Computed values

When an I atom (in I3Si; bonded to Si) of reacted SiI4 (split into I3Si (on Al and O) and I (on Al)) on bare alpha-Al2O3 (0001) (coverage = 0.73/nm2) is calculated with r2SCAN ΔSCF on r2SCAN+rVV10 geometries (remark: not checked against measurements; other products may be lower), the I 3d5/2 BE shift (reference: I attached to Si in SiI4 vapor) is -0.76 eV, the initial-state term of ΔE_B(I 3d5/2) relative to I attached to Si in SiI4 gas is -0.12 eV and the core-hole screening part of the I 3d5/2 CLS relative to I bonded to Si in an isolated SiI4 molecule is -0.64 eV. When the recoil ejection of N from the surface of rearranged form of amorphous Si3N4 with F and NH (kick along the outward normal to the N atom, which has 3 N-Si bonds to the surface and lies 1.35 Å below the highest atom, 1.16 nm² cell at 0 K) is calculated with r2SCAN+rVV10 on r2SCAN geometries (remark: not checked against measurements; a learned potential made the glass), the energy required to fully detach neutral N without re-optimisation of any atomic positions is 9.64 eV. We ran HSE06 on Pca2_1 HfO2:Zr (50% of cation sites) with the dopants placed in successive adjacent cation planes perpendicular to the polar phase's c axis (Hf16Zr16O64 supercell, zero stress) and found that its unit-cell edge length a is 5.256 Å, its cell length b is 5.046 Å and its c lattice parameter is 5.072 Å. We ran transition-state theory on rev-vdW-DF2//r2SCAN+rVV10 on the reaction Ru(EtCp)2 → C14H17Ru* + H* (by C-H scission; Ru(EtCp)2 = bis(ethylcyclopentadienyl)ruthenium) at a full inhibitor layer of butanoic acid (bound by nPrCOOH → C4H7O2* + ½ H2; 6.3 per nm²) on bare (0001) face of ruthenium (cell footprint 1.57 nm², gas pressure set to 10 Pa) (remark: not checked against measurements; a structure isn't fully relaxed; from a constrained structure, not a true saddle; the final products' energy is unknown; the inhibitors move aside, over an unknown barrier; with estimated vibrations) and found that its log10 of net reaction events per site per second at 150 °C, disregarding competing reactions is -47.5, its log10 of net reaction events per site per second at 250 °C, disregarding competing reactions is -38.7 and its log10 of net reaction events per site per second at 350 °C, disregarding competing reactions is -32.7. We ran r2SCAN+rVV10 on the etch step *GaCl + HCl(g) → *GaCl-Cl + H (on 1 N) (HCl splitting its H-Cl bond; once the site has reacted with 1 HCl) on bare GaN(10-10) (0.99 nm² cell) (remark: not checked against measurements) and found that its E_ads of the reactant (negative if bound) is -0.82 eV. We ran ωB97M-V//r2SCAN+rVV10 with a CCSD(T) cluster correction on the etch step (*O)3Si(OH) + HF(g) + NH3(g) → (*O)2SiF(OH) + *OH + NH3(g) (HF breaking the Si-O back bond, with NH3 as the proton's relay) on amorphous SiO2 with an OH coverage of 4.1 nm⁻² (reactant-state bonds at one Si centre: r(Si–O) = 1.60/1.63/1.64/1.64 Å, cell area = 1.45 nm²) (remark: not checked against measurements; one patch of a glass that a learned potential made; one site of one small amorphous model; the surface is metastable, as it has a lower form) and found that its initial-state coadsorption energy E_coads for both molecules (negative values indicate binding) is -1.55 eV, its ΔE (separated reactants → separated products) is -0.84 eV and its reaction energy before product desorption, relative to the separated reactants is -1.48 eV. When a random atom in reduced-density amorphous InGaZnO4 (ρ = 5.53 g cm⁻³) (no defects) is calculated with HSE06 ΔSCF on r2SCAN geometries (remark: not checked against measurements; a learned potential made the glass), the mean O 1s core-level binding-energy shift over 64 sites (relative to the O mean in the defect-free film) is 0.01 eV, the O 1s core-level shift (CLS) from the mean O 1s BE of the defect-free film, minimum across 64 sites is -0.85 eV, the maximum ΔE_B(O 1s) over 64 sites, referenced to the mean for O in the defect-free film is 0.90 eV, the site-to-site variation (1σ) in the O 1s core-level shift across 64 sites is 0.37 eV, the O 1s XPS binding energy shift from the oxygen average of the defect-free film, mean of the 5 sites coordinated to 2 Ga and 1 Zn is 0.17 eV and the O 1s XPS binding energy shift from the oxygen average of the defect-free film, mean of the 5 sites coordinated to 1 Ga and 2 Zn is -0.25 eV. We ran optB86b-vdW on a bilayer of MoSSe (Se-Mo-S from the bottom) on MoSe2 midway between AbA BaB and AbA CbC stacking (stacking listed bottom to top, anions in uppercase, layers strained to a common in-plane lattice constant) (remark: not checked against measurements; sensitive to the choice of valence shells) and found that its total energy minus that of the AbA BaB stacking sequence is 25.30 meV per unit cell and its d_int (distance between the layers' facing atomic planes) is 3.344 Å. We ran harmonic transition-state theory on rev-vdW-DF2 on the reaction Al(acac)(CH3)* → Al(CH3)* + acac* on Al-terminated θ-CuAl2(001) (acac: acetylacetonate) (remark: this method missed its lab check on barriers; the surface itself rearranges) and found that its log10 of the forward rate constant in s⁻¹ at 200 °C is 0.6, its log10 of the forward rate constant in s⁻¹ at 300 °C is 2.8, its log10 of the forward rate constant in s⁻¹ at 400 °C is 4.4 and its log10(k_rev/s⁻¹) at 300 °C, per site at unit coverages is 6.5. When an N atom (bonded to 6 Ti at 1.97 to 2.46 Å; 2.1 Å from the defect's centre; 4.0 Å into the electrode from the electrode's outer plane) at interstitial O (3.2 Å into the electrode from the electrode's outer plane) in a stack of a-HfO2 between two TiN(001) contacts is calculated with PBEsol ΔSCF on r2SCAN geometries (remark: atoms' shifts narrowly missed their lab check; one small model of the interface; the stack has a lower, rebuilt form), the N 1s CLS vs. the same atom with the defect absent is -0.72 eV, the contribution of initial-state effects to the nitrogen 1s XPS shift compared with the same atom without the defect is -0.47 eV and the N 1s chemical shift due to final-state effects, relative to the same atom in the defect-free system is -0.25 eV. We ran PBE0-D3(BJ)//ωB97X-D3(BJ) on gaseous WF4(OH) (name: tetrafluoro(hydroxo)tungsten) (remark: not checked against measurements) and found that its vertical ionization energy is 9.23 eV, its adiabatic IP is 8.45 eV and its vertical electron affinity is 1.27 eV. When the reaction Ti(N(CH3)2)3(Cp)* + H* → Ti(N(CH3)2)2(Cp)* + HN(CH3)2* on Si-terminated C49-TiSi2(021) (axes a < c < b) is calculated with harmonic transition-state theory on RPBE//rev-vdW-DF2 (remark: the saddle is only one stage's, and another may be higher; DFT didn't follow the whole path), the log10 of the forward rate coefficient in s⁻¹ per surface site at 200 °C, for unit coverages of the reactants is -1.7, the log10 of the forward rate coefficient in s⁻¹ per surface site at 300 °C, for unit coverages of the reactants is 0.8, the log10 of the forward rate coefficient in s⁻¹ per surface site at 400 °C, for unit coverages of the reactants is 2.6 and the log10(k_rev/s⁻¹) at 300 °C, per site at unit coverages is -1.3.